DFT results

formula, space group, functional, formation energy [eV per atom], experiment
Tl2BiInO4, "C2/c, monoclinic", r²SCAN+rVV10, -1.2, -
PtIBr, Cm, r²SCAN+rVV10, -0.2, -
K2NiMn2S4, "C222, orthorhombic", r²SCAN, -1.1, -
CsAuICl2, "I4/mmm, tetragonal", r²SCAN+rVV10, -1.1, -
β-silver bismuth diselenide, -, HSEsol, -0.3, "AgBiSe2 (P-3m1): formation enthalpy -94.1 kJ/mol (298 K, EMF)"
HgAu2S2, "C2/c, monoclinic", r²SCAN+rVV10, -0.1, -
gallium(III) hydride (GaH3), "P21/c, monoclinic", r²SCAN+D4, 0.2, -
LiMo2O4, "P-1, triclinic", r²SCAN+U, -2.0, -
Mg2IrH5, "P4/nmm, tetragonal", r²SCAN, -0.4, -
U2Ge3Si3, "Pmmm, orthorhombic", r²SCAN, -0.3, -
radium dibromide (RaBr2), "Fm-3m, cubic", r²SCAN+rVV10, -2.5, -
Zn5Te3S2, "I-4m2, tetragonal", r²SCAN+rVV10, -0.7, -